Within DFT (r2SCAN), V_O near the a-SiO₂/a-InGaZnO₄ interface, model 2 (1.8 Å into the amorphous SiO2 from interface 1, total charge 0, reaction: Si-Si + HF → Si-F + H-Si) (remark: one path at one site in one model; may include a change elsewhere in the stack; not checked against measurements) is found to have a saddle-point energy relative to the neutral site and HF at infinite separation of 0.68 eV and an EFS − E(site⁰) − E(HF, gas) of -3.17 eV.